DD-PBE0 on HSE06 geometries run on wurtzite GaN (P6_3mc), pair made of a native N interstitial and a Fe substitutional on Ga (N_i–Fe_Ga), charge -1, spin 3/2, about Cs symmetry, nucleus: Ga with 4 N at 1.91 to 1.98 Å, 3.24 Å from the atom with the most spin, mean of 2 alike finished: ⁶⁹Ga quadrupolar coupling constant CQ = -13.2 MHz, net unpaired spin inside the atomic Voronoi polyhedron = 0.005 electrons
DD-PBE0 on HSE06 geometries run on β-gallium(III) oxide (C2/m), Tc on the Ga site, charge +3, spin 1/2, on the Ga site with 4 O at a mean 1.84 Å, about Cs symmetry, nucleus: Ga with 6 O at 1.91 to 2.20 Å, 3.49 Å from the atom with the most spin, mean of 2 alike finished: ⁶⁹Ga quadrupolar coupling constant CQ = 22.2 MHz, net unpaired spin inside the atomic Voronoi polyhedron = 0.000 electrons